a hydrogen-like model (on r²SCAN's band mass) gives Ga on Sn's site in BeSnAsP (Cc) (remark: a hydrogen-like estimate) a deepest defect level measured from the nearest band edge of 0.03 eV and a Ga acceptor level above the valence band maximum of 0.03 eV.
r²SCAN+rVV10, against HSE06's band edges gives the H_i defect in C7N2S2F5 (C2/c, no. 15) a deepest defect level measured from the nearest band edge of 0.17 eV, a donor ionization energy of 1.65 eV, an acceptor level position above Ev of 0.17 eV and a H⁺ interstitial formation energy at the valence band edge of 0.66 eV.
r²SCAN+rVV10, against HSE06's band edges predicts that the B_C defect in ammonium squarate (C2/m, no. 12) has a deepest defect level measured from the nearest band edge of 1.77 eV and a dopant acceptor level above the VBM of 1.77 eV.
a hydrogen-like model (on r²SCAN+rVV10's band mass) predicts that Zn on La's site in LaMg3Sb3 (R-3) (remark: a hydrogen-like estimate) has a deepest defect level measured from the nearest band edge of 0.01 eV and a Zn acceptor level above the valence band maximum of 0.01 eV.
r²SCAN, against HSE06's band edges predicts that the V_N defect in Zn3In3Al4SnSbN12 (P1, no. 1) has a deepest defect level measured from the nearest band edge of 0.35 eV.
r²SCAN+rVV10, against HSE06's band edges gives the Ge_As defect in AsTeS2 (P1, no. 1) a deepest defect level measured from the nearest band edge of 0.61 eV, a donor ionization energy of 0.98 eV, an acceptor level position above Ev of 0.61 eV, a classical energy barrier to non-radiative capture at the defect of 0.10 eV and an acceptor PL peak energy of 0.43 eV.
r²SCAN+rVV10, against HSE06's band edges predicts that Sb on Te's site in CdZnTe2 (P-4m2) has a deepest defect level measured from the nearest band edge of 0.60 eV and a dopant acceptor level above the VBM of 0.60 eV.
r²SCAN+rVV10, against HSE06's band edges gives the H_i defect in MoSeCl (P-1, no. 2) a deepest defect level measured from the nearest band edge of 0.67 eV, a donor ionization energy of 0.98 eV, an acceptor level position above Ev of 0.72 eV and a H⁺ interstitial formation energy at the valence band edge of 1.61 eV.
r²SCAN, against HSE06's band edges predicts that B on C's site in Si(CN2)2 (Pn-3m) has a deepest defect level measured from the nearest band edge of 2.21 eV, an acceptor level position above Ev of 2.21 eV, a classical energy barrier to non-radiative capture at the defect of 2.47 eV and an acceptor PL peak energy of 2.65 eV.
r²SCAN, against HSE06's band edges predicts that the Na_Mg defect in magnesium phosphide (MgP2) (Pna21, no. 33) has a deepest defect level measured from the nearest band edge of 0.33 eV and a dopant acceptor level above the VBM of 0.33 eV.
r²SCAN+rVV10, against HSE06's band edges gives interstitial H in Ge3SiTe4 (Pmn21) a deepest defect level measured from the nearest band edge of 0.08 eV, a donor ionization energy of 0.08 eV, an acceptor level position above Ev of 0.41 eV and a H⁺ interstitial formation energy at the valence band edge of 1.04 eV.
r²SCAN+rVV10, against HSE06's band edges predicts that interstitial H in MgBe3Po2Te2 (Pmm2) has a deepest defect level measured from the nearest band edge of 0.52 eV, a donor ionization energy of 1.74 eV, an acceptor level position above Ev of 0.52 eV and a H⁺ interstitial formation energy at the valence band edge of 1.42 eV.
r²SCAN+rVV10, against HSE06's band edges gives the H_i defect in In2GeTe6 (C2/c, no. 15) a deepest defect level measured from the nearest band edge of 0.48 eV, a donor ionization energy of 0.77 eV, an acceptor level position above Ev of 0.48 eV and a H⁺ interstitial formation energy at the valence band edge of 0.51 eV.
r²SCAN, against HSE06's band edges gives the Ge_As defect in MgGa2SiAs4 (I-42m, no. 121) a deepest defect level measured from the nearest band edge of 0.69 eV, an acceptor level position above Ev of 0.69 eV, a classical energy barrier to non-radiative capture at the defect of 0.29 eV and an acceptor PL peak energy of 0.58 eV.
r²SCAN, against HSE06's band edges predicts that the Cl_i defect in Al10Si2O19 (Pm, no. 6) has a deepest defect level measured from the nearest band edge of 1.88 eV and an acceptor level position above Ev of 1.88 eV.
a hydrogen-like model (on r²SCAN+rVV10's band mass) predicts that the Be_Al defect in aluminum bismuth antimonide (Al2BiSb) (I-42d, no. 122) (remark: a hydrogen-like estimate) has a deepest defect level measured from the nearest band edge of 0.03 eV and a dopant acceptor level above the VBM of 0.03 eV.